| Compound | Space group | Functional | Shear modulus [GPa] | Young's modulus [GPa] |
|---|---|---|---|---|
| CoFe$_3$Si$_4$ | #146 | DFT (r2SCAN) | 121 | 308 |